LaAl$_2$ (Fd$\bar{3}$m), 0.2 at.% excess La; r2SCAN + dilute-defect thermodynamics (remark: this method missed its lab check on diffusion in compounds; a lower path may exist); total effective activation energy Q for diffusion by La_i at 300 °C, sum of interstitial formation and migration terms 4.70 eV